Formula & Symmetry & Case & Theory & Remark & ¹⁷⁷Hf principal hyperfine coupling constant (smallest in magnitude) [MHz] & Principal component of A(¹⁷⁷Hf) with the second-largest magnitude [MHz] & ¹⁷⁷Hf principal hyperfine coupling constant (largest in magnitude) [MHz] \\
\hline
o-HfO2 & No. 29 & (Zr_Hf + Ta_Hf) complex, charge 0, spin 1/2, about C1 symmetry, nucleus: Hf with 7 O at 2.04 to 2.25 Å, 3.52 Å from the atom with the most spin & DFT-HSE06 & hardly checked against measurements for such a metal; the electron may be partly the host's own; the isotropic part lacks core polarization & 9.65 & 10.3 & 10.8 \\